1. amorphous In-Ga-Zn-O (In:Ga:Zn = 1:1:2), O atom (bonded to 2 Ga and 2 Zn at 1.84 to 2.44 Å), defect-free, quenched sample 5: HSE06 on r2SCAN geometries (remark: such values missed their lab check; a learned potential made the glass) ¹⁷O NMR quadrupolar coupling parameter C_Q 3.14 MHz
2. AbA BcB-stacked WSe$_2$ bilayer at 0° twist, at -4% biaxial strain, sites lettered from the bottom, anions in capitals: r2SCAN+rVV10 (remark: not checked against measurements) perpendicular distance between facing atomic planes of neighbouring layers 3.338 Å, electrostatic potential difference (vacuum above minus vacuum below) -34.1 mV, interlayer shear mode (SM) frequency for rigid layers 13.1 1/cm, out-of-plane rigid-layer mode frequency 24.4 1/cm, energy separation of the two uppermost valence bands at the K point 39 meV, change in average atomic-site electrostatic potential from the bottom layer to the top layer -31.9 mV
3. Pca2_1 Hf$_{0.5}$Zr$_{0.5}$O$_2$(001) ferroelectric capacitor with Ta(001) electrodes under short-circuit boundary conditions, 8 cation planes thick, ordered alloy, bcc Ta strained to fit the film, abrupt single-domain model, polarization counted from cubic fluorite: TASK on r2SCAN+rVV10 geometries (remark: the same calculation in r2SCAN+rVV10 missed its lab check; includes any change in the interface's bonding) change in electron Schottky barrier height on polarization reversal (P away from minus toward the electrode) 0.39 eV
4. W(110) (clean surface), C atom (in C10H9ClHf; bonded to 2 C and Hf, and to 2 W of the surface) of reacted HfCp2Cl2 (split into C10H9ClHf (on W), H (on W) and Cl (on W)), coverage 0.88 per nm²: r2SCAN+rVV10 (remark: other products may be lower) shortest C–C bond 1.44 Å, largest bond length d(C–C) 1.47 Å, carbon–hafnium bond length 2.50 Å, shortest C–W_surf bond distance 2.26 Å, d$_{max}$(C–W) to the surface 2.37 Å, z − z(top heavy atom of the adsorbate-free surface) 1.9 Å
5. anatase TiO2 in I41/amd, Cu on Ti's site, charge 0, spin 3/2, about C2v symmetry: PBEsol on HSE06 geometries (remark: a lower, rearranged state exists) total net spin on copper atoms 0.93 electrons, total net spin on oxygen atoms 2.05 electrons, total net spin on titanium atoms 0.03 electrons
6. GaN, pair made of substitutional As on the N site and an interstitial H atom ($\mathrm{As_{N}}$–$\mathrm{H_{i}}$), charge -1, Cs symmetry, local vibrational mode: the 3rd highest of 3: RPBE at r2SCAN's lattice ν$_{harm}$ 1172 1/cm
7. wurtzite GaN doped with 8.33% Yb on the cation sites, stress-free, one quasi-random Ga44Yb4N48 cell, single domain: r2SCAN+rVV10 piezoelectric tensor component e33 at fixed internal coordinates -0.86 C/m2, ion-relaxation contribution to e33 1.94 C/m2, elastic constant C33 without internal-strain relaxation 429 GPa
8. the gas-phase dissociation TiCl3(NMe2)⁺ → TiCl2(NMe2) + Cl⁺: ωB97M-V//ωB97X-D3(BJ) (remark: not checked against measurements) dissociation energy at 0 K 8.18 eV
9. amorphous InGaZnO4 of low density (5.24 g/cm³), O atom (bonded to 1 In and 2 Ga; 3.75 Å from the defect) at an O vacancy (charge +2; the missing O was bonded to 1 In and 2 Ga; nearest metals Ga at 1.9 Å, Ga at 2.0 Å, In at 2.6 Å, In at 3.0 Å and Zn at 3.5 Å): LAK on r2SCAN geometries (remark: such values missed their lab check; a learned potential made the glass) ¹⁷O NMR quadrupolar coupling parameter C_Q 5.09 MHz
10. amorphous In-Ga-Zn-O (In:Ga:Zn = 5:1:6), O atom (bonded to 2 In and 1 Zn; 3.66 Å from the defect) at an O vacancy (charge +2; the missing O was bonded to 2 In and 2 Zn; nearest metals In at 2.2 Å, Zn at 2.2 Å, Zn at 2.2 Å, In at 2.3 Å and Zn at 3.6 Å): r²SCAN (remark: not checked against measurements; a learned potential made the glass; includes a lasting rearrangement of the glass; without the cell's charged background, about 0.2 eV higher per unit of positive charge; with the core hole its sign may differ) initial-state O 1s core-level shift (CLS) from the mean O binding energy in the defect-free film 0.01 eV, initial-state contribution to the O 1s binding energy shift, referenced to the same atom with no defect present 0.27 eV
11. F-terminated m-HfO$_2$($\bar{1}$11) (18.3 F nm⁻²), ligand transfer F* + Hhfac → hfac* + HF, which hands hfac to a top Hf atom (originally bonded to 5 F and 3 O), 1.31 nm² cell: ωB97M-V//r2SCAN+rVV10 (remark: not checked against measurements; the starting site has a lower form; the surface is metastable, as it has a lower form) ΔE$_{ads}$ before reaction (negative if bound) -0.89 eV, net reaction energy including product desorption, relative to the separated reactants -0.29 eV, reaction energy before product desorption, relative to the separated reactants -0.27 eV
12. a-InZnO (In:Zn = 5:1), O atom (bonded to 3 In; 2.79 Å from the defect) at an O vacancy holding two H (charge +2; as one H on metal and a hydroxyl; the missing O was bonded to 3 In; nearest metals In at 2.1 Å, In at 2.1 Å, In at 2.3 Å, In at 3.4 Å and In at 3.6 Å): HSE06 on r2SCAN geometries (remark: such values missed their lab check; a learned potential made the glass; includes a lasting rearrangement of the glass) ¹⁷O NMR quadrupolar coupling parameter C_Q 5.83 MHz
13. the gas-phase reaction Si2H6 → 2 SiH3: a collision-limit estimate on r2SCAN-D4//PBE0-D3(BJ) with Lindemann falloff (remark: not checked against measurements) decadic logarithm of the maximum rate coefficient in s⁻¹ at 300 °C in 100 Pa of N$_2$ -9.6
14. dissociation step *CCHCC → *CHC + *C2 on the (110) facet of Mo: harmonic transition-state theory on optB88-vdW//rev-vdW-DF2 (remark: the same calculation in rev-vdW-DF2 missed its lab check on barriers) 200 °C forward rate constant, log10(k/s⁻¹) 9.6, 300 °C forward rate constant, log10(k/s⁻¹) 10.1, 400 °C forward rate constant, log10(k/s⁻¹) 10.6, log10 k$_b$ (s⁻¹ per site, unit coverages) at 300 °C 1.0
15. β-Si3N4 in P63/m, interstitial O next to interstitial O, charge -2, on the N site with 3 Si at 1.73 to 1.74 Å: r²SCAN (remark: such values missed their lab check) initial-state N 1s BE shift vs. pristine bulk (one atom, 1.4 Å from defect center) -1.27 eV, initial-state Si 2p ΔBE referenced to the defect-free host (1 atom, distance to defect center 1.7 Å, algebraic minimum over 2 nonequivalent sites at that distance) -1.96 eV, Si 2p BE(defective) − BE(pristine), initial state only, single atom, higher-valued of 2 kinds of site at 1.7 Å from the defect centre -1.15 eV, initial-state Si 2p BE shift vs. pristine bulk (one atom, 1.8 Å from defect center) -0.99 eV, initial-state N 1s core-level binding energy shift relative to pristine bulk for an atom 2.9 Å from the defect center (3rd highest value among 3 inequivalent site types at that distance) -1.28 eV, initial-state N 1s core-level binding energy shift relative to the pristine crystal for an atom 2.9 Å from the defect center (2nd highest value among 3 inequivalent site types at that distance) -1.19 eV
16. dimerized Si$_{0.5}$Ge$_{0.5}$(100)-(2×1) with all dimer atoms singly capped by hydrogen, etch step (*Ge)Si(OH)3 + H2O(g) → *GeH + Si(OH)4(g) (H2O breaking the last Si-Ge back bond; once the site has reacted with 2 H2O), at the Si that starts bonded to O at 1.63, O at 1.64, O at 1.64 and Ge at 2.39 Å, whose 2.39 Å bond breaks, 1.22 nm² cell: r2SCAN+rVV10 (remark: may include the relief of strain in an etched pit; one random arrangement of the alloy) ZPE correction to the reaction energy (separated reactants → separated products) -0.01 eV